First-principles data

## amorphous HfO2 film surface with an areal OH density of 6.7/nm², (1,3-cyclohexadiene)(p-cymene)ruthenium adsorbed, 1.19 nm² supercell, gas pressure 10 Pa
transition-state theory on HSE06-D3(BJ)//r2SCAN+rVV10 results
remark: not checked against measurements; one patch of a glass that a learned potential made
log10(equilibrium coverage) of the molecularly adsorbed species at 250 °C, as a fraction of sites and with reactions neglected: 0.0

## amorphous SiO2 film surface with an areal OH density of 4.1/nm², MoO2Cl2 adsorbed on a full inhibitor layer of (dimethylamino)trimethylsilane (bound by SiMe3(NMe2) + H* → SiC3H9* + C2H7N; 2.8 per nm²), less one molecule per cell,, 1.45 nm² supercell, gas pressure 10 Pa
transition-state theory on ωB97M-V//r2SCAN+rVV10 results
remark: not checked against measurements; one patch of a glass that a learned potential made; the slab has a lower form; with estimated vibrations
log10(equilibrium coverage) of the molecularly adsorbed species at 400 °C, as a fraction of sites and with reactions neglected: -9.3

## clean Ru(0001), tricarbonyl(trimethylenemethane)ruthenium adsorbed on a full inhibitor layer of thiophene (bound by thiophene → C4H4S*; 2.5 per nm²), 1.57 nm² supercell, gas pressure 10 Pa
transition-state theory on rev-vdW-DF2//r2SCAN+rVV10 results
remark: not checked against measurements; with estimated vibrations
log10(equilibrium coverage) of the molecularly adsorbed species at 250 °C, as a fraction of sites and with reactions neglected: -7.8

## bare TiN(100), bis(ethylcyclopentadienyl)ruthenium adsorbed on a full inhibitor layer of CF3COOH (bound by CF3COOH → C2O2F3* + ½ H2; 5.6 per nm²), 1.78 nm² cell, gas at 10 Pa
transition-state theory on r2SCAN+rVV10 results
remark: not checked against measurements; with estimated vibrations
log10(equilibrium coverage) of the molecularly adsorbed species at 250 °C, as a fraction of sites and with reactions neglected: -8.1

## bare Mo(110), MoCl5 adsorbed on a full inhibitor layer of C6H6 (bound by C6H6 → C6H5* + ½ H2; 2.6 per nm²), 1.54 nm² cell, gas at 10 Pa
transition-state theory on rev-vdW-DF2//r2SCAN+rVV10 results
remark: not checked against measurements; the adsorbed precursor is ionized, so this holds only at about one per cell; with estimated vibrations
log10(equilibrium coverage) of the molecularly adsorbed species at 400 °C, as a fraction of sites and with reactions neglected: -3.0

## amorphous Al2O3 film surface with an areal OH density of 7.2/nm², tetrakis(dimethylamido)molybdenum adsorbed on a full inhibitor layer of aniline (bound by aniline + OH* → C6H6N* + H2O; 4.5 per nm²), 1.11 nm² supercell, gas pressure 10 Pa
transition-state theory on rev-vdW-DF2//r2SCAN+rVV10 results
remark: not checked against measurements; one patch of a glass that a learned potential made; the slab has a lower form; with estimated vibrations
log10(equilibrium coverage) of the molecularly adsorbed species at 250 °C, as a fraction of sites and with reactions neglected: -10.0

## amorphous Si3N4 with 4.3 NH2 and 4.3 NH per nm², (2,4-dimethylpentadienyl)(ethylcyclopentadienyl)ruthenium adsorbed on a full inhibitor layer of acetic acid (bound by AcOH + NH2* → C2H3O2* + NH3; 4.3 per nm²), 1.16 nm² cell, gas at 10 Pa
transition-state theory on optB88-vdW//r2SCAN+rVV10 results
remark: not checked against measurements; one patch of a glass that a learned potential made; the slab has a lower form; with estimated vibrations
log10(equilibrium coverage) of the molecularly adsorbed species at 250 °C, as a fraction of sites and with reactions neglected: -4.3

## clean Cu(111), pyrrole adsorbed, 0.88 nm² supercell, gas pressure 10 Pa
transition-state theory on optB88-vdW//r2SCAN+rVV10 results
remark: not checked against measurements
log10(equilibrium coverage) of the molecularly adsorbed species at 250 °C, as a fraction of sites and with reactions neglected: -5.7